Calculated properties

Crystal & Symmetry & System & Functional & Result & experiment \\
\hline
ordered AlAs0.75Sb0.25 & P3m1, trigonal & - & GFN1-xTB (tight binding) & lowest zone-center optical phonon frequency (negative if imaginary) -31.89 cm⁻¹ & - \\
anatase titanium dioxide & - & under biaxial strain of -3% in the (110) plane, other dimensions fixed & PET-OMat-S (machine-learned potential) & lowest zone-center optical phonon frequency (negative if imaginary) 142.1 cm⁻¹ & - \\
ordered Si0.5Ge0.5 & Pmna, orthorhombic & -3% equibiaxial strain in (001) & GFN1-xTB (tight binding) & lowest zone-center optical phonon frequency (negative if imaginary) 59.87 cm⁻¹ & - \\
AlB2-type scandium diboride & - & - & PBEsol & lowest zone-center optical phonon frequency (negative if imaginary) 429.5 cm⁻¹ & - \\
ZrSiO4 & Cmmm & - & PBEsol & lowest zone-center optical phonon frequency (negative if imaginary) 133.7 cm⁻¹; ε∞ (isotropic average) 4.587; static refractive index n(0) averaged over directions 2.142 & ZrSiO4 (phase not stated): electronic permittivity = 3.8 (refractive index squared); ZrSiO4 (zircon, I41/amd): refractive index = 1.92 (visible light) \\
CdZnO2 & P-4m2 & +1.5% uniaxial strain along [100] & PET-MAD-S 1.6 (machine-learned potential) & lowest zone-center optical phonon frequency (negative if imaginary) 104.1 cm⁻¹ & - \\
Al1 As6 B5 & Amm2, orthorhombic & - & GFN1-xTB (tight binding) & lowest zone-center optical phonon frequency (negative if imaginary) -265.6 cm⁻¹ & - \\
Co1 Ti2 & Fm-3m, cubic & - & PBE & lowest zone-center optical phonon frequency (negative if imaginary) 235.2 cm⁻¹ & - \\
Co1 Fe2 Pd1 & P4/mmm, tetragonal & -4.5% equibiaxial strain in (001) & EAM (force field) & lowest zone-center optical phonon frequency (negative if imaginary) 113.7 cm⁻¹ & - \\
hafnium germanate (HfGeO4) & Pnc2, orthorhombic & - & PBE & lowest zone-center optical phonon frequency (negative if imaginary) 94.08 cm⁻¹; ε∞ (isotropic average) 4.774; static refractive index n(0) averaged over directions 2.185 & - \\
ordered Cd0.5Mg0.5S0.5Se0.5 & Pmm2, orthorhombic & - & r2SCAN & lowest zone-center optical phonon frequency (negative if imaginary) 66.85 cm⁻¹; ε∞ (isotropic average) 4.857; static refractive index n(0) averaged over directions 2.204 & - \\
ordered AlP0.25As0.25Sb0.5 & Cm, monoclinic & under biaxial strain of +2% in the (100) plane, other dimensions fixed & PBEsol & lowest zone-center optical phonon frequency (negative if imaginary) 58.34 cm⁻¹ & - \\
S8 Sn1 Ti1 Zr2 & P2/m, monoclinic & - & LDA & lowest zone-center optical phonon frequency (negative if imaginary) -89.76 cm⁻¹ & - \\
Tl3AsSe3 & R3m & -2% biaxial strain in the (10-10) plane & PBE & lowest zone-center optical phonon frequency (negative if imaginary) 21.37 cm⁻¹ & - \\
Hf1 S2 Se2 Sn1 & P3m1, trigonal & - & MACE-MPA-0+D3(BJ) (machine-learned potential) & lowest zone-center optical phonon frequency (negative if imaginary) 15.42 cm⁻¹ & - \\
Ag1 F6 K2 W1 & Fm-3m, cubic & - & PET-MAD-S 1.6 (machine-learned potential) & lowest zone-center optical phonon frequency (negative if imaginary) -115.2 cm⁻¹ & - \\